WFe2Ni (space group P4/mmm) | TASK (remark: doubtful) | net magnetic moment μ: 0.56 μB per atom
ordered InP0.875As0.125 (space group P3m1) | r2SCAN (remark: without LO-TO splitting) | highest phonon wavenumber at q = 0 (without LO–TO splitting): 336 cm-1
MoGeP (space group P4/nmm) | WC | density of states within about 0.2 eV of the Fermi energy: 0.776 states/eV per atom
Zr2NbC2 (space group C2/c), at the lattice parameters of Ta2NbC2 | PBEsol | calculated E_gap: 0.00 eV
La3Tl3S3TeSe2 (space group Cm) | HSE06 | calculated E_gap: 2.39 eV
ScAsS2 (space group C2/c) | SevenNet-0 (machine-learned potential) (remark: doubtful: it relaxed to a cell whose proportions differ from the given one's by over 8%) | volume: 21.4 Å³/atom
Mo2ZrCN2 (space group P3m1) | PBEsol | ΔHf: -0.63 eV atom⁻¹
BaSrAgZn (space group R3m) | LDA | density of states within about 0.2 eV of the Fermi energy: 0.735 states/eV per atom